Computed values

## Sr2InGaTe5 [Cmc21]
r²SCAN+rVV10 results
nearest neighbours (Ga–Te): 2.59 Å
nearest neighbours (In–Te): 2.80 Å
nearest neighbours (Sr–Te): 3.33 Å

## Y2CoAl [#123]
DFT-r2SCAN results
colour CIELAB (L*): 76
colour CIELAB (a*): 2
colour CIELAB (b*): -1
colour CIELAB (C*): 2

## MnPtZn2 [#225]
DFT-r2SCAN results
permittivity at 633 nm (ε1): -4.6
permittivity at 633 nm (ε2): 10

## Ba3AgGa [C2/m]
DFT-r2SCAN results
nearest neighbours (Ga–Ga): 2.57 Å
nearest neighbours (Ag–Ag): 3.18 Å
nearest neighbours (Ba–Ag): 3.41 Å
nearest neighbours (Ba–Ga): 3.44 Å